Computed values

Task: estimate the PET-MAD-S 1.6 (machine-learned potential) result for ordered InP$_{0.5}$As$_{0.5}$ [#156].
Answer: energy relative to the P-3m1 order with 12% unlike pairs 0.603 meV/atom